Computed values

formula, symmetry, system, functional, remark, result
sandwich of non-crystalline HfO2 between TaN(001) slabs (oxygen content raised by 4.8 atoms per nm²), -, "interstitial O (3.2 Å into the electrode from the electrode's outer plane; nearest its centre are O at 0.0 Å, Ta at 2.0 Å and Ta at 2.0 Å) in a stack", PBEsol on r²SCAN geometries, "atoms' shifts narrowly missed their lab check; one small model of the interface; the stack has a lower, rebuilt form; includes a wider rearrangement of the stack", "initial-state N 1s binding-energy shift caused by the defect (one atom 3.2 Å from the defect's centre) 0.23 eV; initial-state Ta 4f binding-energy shift caused by the defect (one atom 3.3 Å from the defect's centre) -0.08 eV; initial-state Ta 4f binding-energy shift caused by the defect (one atom 3.4 Å from the defect's centre, the lower in value of 2 sorts there) -0.05 eV; initial-state Ta 4f binding-energy shift caused by the defect (one atom 3.4 Å from the defect's centre, the higher in value of 2 sorts there) 0.07 eV; initial-state Ta 4f binding-energy shift caused by the defect (mean over 2 atoms 3.5 Å from the defect's centre) -0.23 eV; initial-state N 1s binding-energy shift caused by the defect (one atom 3.5 Å from the defect's centre) -0.12 eV"
Se vacancy decorated with F near the amorphous Al2O3/monolayer WSe2 interface, -, d = 1.6 Å from interface 1 into ML WSe2, HISS, one site in one model; a metastable level in HSE06; the same calculation in HSE06 missed its lab check, transition level above valence band of monolayer WSe2 (+1/0) 0.71 eV
zinc-blende InP, F-43m, "Ga on P's site, charge 0, spin 1, about C3v symmetry, nucleus: P with 4 In at 2.53 to 2.56 Å, 4.34 Å from the atom with the most spin, mean of 3 alike", hybrid DFT (HSE06), the ground state is unsure; the isotropic part lacks core polarization, isotropic ³¹P hyperfine coupling a 7.50 MHz; axial ³¹P hyperfine coupling b (A∥ = a + 2b) 5.16 MHz
"elementary step Ir(1,5-cyclooctadiene)(cyclopentadienyl)* → Ir(cyclo[CCH2CH2CHCHCH2CH2CH])(cyclopentadienyl)* + H* over Ir(100)", -, "cod: 1,5-cyclooctadiene", harmonic transition-state theory on r²SCAN+rVV10//rev-vdW-DF2, "the same calculation in rev-vdW-DF2 missed its lab check on barriers; an adsorbate's ring lies on the surface, and has nearly left its metal", "log10 of the backward rate constant in s⁻¹ (300 °C, per site at unit coverages) -24.5"